trigonal MnFeCo4Ni2 (P3m1, No. 156); DFT-LDA; net moment: 0.98 μB/atom